At the LDA+SOC level, an isolated sheet of rhombohedral tantalum diselenide (TaSe2) in R-3m (number of layers: 4) shows a density of states within about 0.2 eV of the Fermi level of 0.592 states/eV per atom.